DFT results

Crystal	Space group	Theory	Result
KLiO(100) surface	Cmce	r2SCAN	depth of the valence band maximum below the vacuum level in semilocal DFT 1.76 eV; electron affinity at the semilocal level -1.36 eV
Mo3Ir3Pd	P63/m	r2SCAN+rVV10	net magnetization 0.0 μB per atom